1. Ni3Co (space group No. 123), (1 1 0) face, film thickness 3.5 Å: vdW-DF2 (remark: doubtful: it includes the strain energy of another functional's geometry) surface energy 2.05 J/m²
2. CrGeO4 (space group No. 109), (1 1 0) face, film thickness 8.8 Å: HSE06 hybrid DFT (remark: doubtful: it includes the strain energy of another functional's geometry) surface energy 1.25 J/m²
3. Ca4Ga2Al (space group R-3m), (10-11) surface, 4.4 Å film: r2SCAN meta-GGA mean distance to the nearest neighbour 2.954 Å, distance between the film's outermost nuclei 3.836 Å, shortest distance between two atoms 2.897 Å
4. InGaSSe (space group P3m1), sheet, 4 layers: rVV10 (remark: doubtful: the gap is so narrow that the bands may be inverted) mean electron effective mass 0.15 electron masses